Q: What does DFT-PBEsol give for V₉W₄ [R-3m] (remark: without LO-TO splitting)?
A: The top zone-centre optical mode is 411 cm-1.

Q: What does PET-OMat-S (machine-learned potential) give for Hg3S2Se [P63mc] (remark: without LO-TO splitting)?
A: The top zone-centre optical mode is 251 cm-1.

Task: estimate the SevenNet-0+D3(BJ) (machine-learned potential) result for Na₂MgCl₂Br₂ [Cmmm].
Answer: wavenumber of the lowest-lying optical phonon at the Brillouin zone centre (negative if imaginary) 69.36 cm-1

Q: What does GW (G0W0@HSE06) give for ordered Mg₀.₅Zn₀.₅Se [R3m]?
A: The theoretical E_g is 3.37 eV.

Q: What does MACE-MPA-0 (machine-learned potential) give for GeZnSi₂O₆ [P3m1]?
A: The single-crystal elastic constant C11 is -1452 GPa, the single-crystal elastic constant C12 is 1819 GPa, the single-crystal elastic constant C13 is 152.5 GPa, the single-crystal elastic constant C33 is 341.1 GPa and the single-crystal elastic constant C44 is 8.67 GPa.

Task: estimate the DFT-r2SCAN result for Sr₃Sb₂O₈ [R-3m] (biaxially strained by +2% in the (0001) plane).
Answer: electron effective mass 0.41 m_0

Q: What does DD-RSH-CAM give for CuGaSiTe4 [I-4]?
A: The theoretical E_g^dir is 2.155 eV.

Q: What does HSE06+D3 give for C₇H₆N₄Te₃ [P-1]?
A: The theoretical E_g^dir is 1.932 eV.

Task: estimate the PBEsol+DMFT result for Y₂Co₅P₂ [P4/mmm] (biaxially strained by -3% in the (001) plane).
Answer: largest screened d-shell local moment in the paramagnetic phase 0.364 μ_B, highest instantaneous on-site magnetic moment of the d electrons 1.439 μ_B and quasiparticle mass enhancement factor m*/m_b 1.485

Task: estimate the HISS result for CrIr₂ [Cmcm].
Answer: theoretical E_g 0.00 eV

Task: estimate the DFT (LDA) result for GeSi5 [P-3m1].
Answer: volume 19.9 Å3/atom

Q: What does DFT (LDA) give for NbAu₂ [P6/mmm] (biaxially strained by -3% in the (11-20) plane) (remark: doubtful)?
A: The ⟨v_F⟩ is 5.605 10⁵ m/s.